Tl3Bi2AsTe6 [C2/m] was studied in r2SCAN+rVV10, where its formation energy equals -0.26 eV/atom.
tetragonal In2TeS2 [I4_1md] was studied in r2SCAN+rVV10 shifted to the HSE06 gap, where its static refractive index n(0) equals 2.42, its ion-clamped dielectric constant equals 5.87, its RI at 589 nm equals 2.62, its Δn(λ → ∞) equals 0.066, its optical anisotropy Δn (589 nm) equals 0.057 and its E_onset (direct absorption, α = 1/μm) equals 2.55 eV.
Ti6PtBi2 [P-62m] was studied in r2SCAN, where its main component Vzz of the EFG tensor at Bi equals 14.4 ×10²¹ V/m², its quadrupole asymmetry parameter for bismuth equals 0.15, its unsigned quadrupole coupling constant (QCC) of Bi equals 147 MHz and its frequency of the uppermost Bi NQR line equals 24.5 MHz.
Within r2SCAN, monoclinic YAu3Ga3 intermetallic [P2_1/m] is found to have an optical dielectric constant (real part, 633 nm) of -4.0 and an imaginary part of the dielectric constant at a wavelength of 633 nm of 24.
LiPbMnO4 [Imma] was studied in r2SCAN+U, where its formation energy equals -1.65 eV/atom.
Within r2SCAN+rVV10, Sn-119 Mossbauer data on triclinic C10H8N2O7P2Sn3 [P-1] is found to have an average isomer shift relative to CaSnO3 or SnO2 of 2.95 mm/s.
orthorhombic La2ZrCu intermetallic [Cmmm] was studied in r2SCAN, where its Bader volume averaged over La sites equals 32.8 Å^3, its Bader volume averaged over Zr sites equals 22.4 Å^3 and its Bader volume averaged over Cu sites equals 22.1 Å^3.
orthorhombic strontium indium silicide (Sr4InSi3) [Pmm2] was studied in r2SCAN, where its ε2^inter(3 eV) equals 12 and its ε2^inter(5 eV) equals 6.2.